DFT results

r2SCAN molecular dynamics gives the recoil ejection of Cl from the surface of Cl-modified Si(100) (1.7 Cl atoms/nm² added to the clean p(2×2) buckled-dimer surface) (PKA: outermost Cl with 1 Cl–Si bond to the surface, E_PKA = 5.063 eV, direction: outward normal, cell: 1.18 nm², temperature: 0 K, one trajectory) an elevation of Cl relative to its starting height at an elapsed time of 10.15 fs of 0.51 angstrom, an elevation of Cl relative to its starting height at an elapsed time of 22.47 fs of 1.04 angstrom, an elevation of Cl relative to its starting height at an elapsed time of 37.7 fs of 1.57 angstrom, an elevation of Cl relative to its starting height at an elapsed time of 57.33 fs of 2.09 angstrom and an elevation of Cl relative to its starting height at an elapsed time of 80.94 fs of 2.58 angstrom.
r2SCAN molecular dynamics predicts that the recoil ejection of Cl from the surface of Cl:Si0.5Ge0.5(100)-2×1 with one terminal Cl on each of the two atoms of every dimer (PKA: outermost Cl with 1 Cl–Ge bond to the surface, E_PKA = 4.012 eV, direction: outward normal, cell: 1.22 nm², temperature: 0 K, one trajectory) has an elevation of Cl relative to its starting height at an elapsed time of 13.2 fs of 0.58 angstrom, an elevation of Cl relative to its starting height at an elapsed time of 25.19 fs of 1.02 angstrom, an elevation of Cl relative to its starting height at an elapsed time of 43.29 fs of 1.55 angstrom, an elevation of Cl relative to its starting height at an elapsed time of 66.33 fs of 2.05 angstrom and an elevation of Cl relative to its starting height at an elapsed time of 94.15 fs of 2.53 angstrom.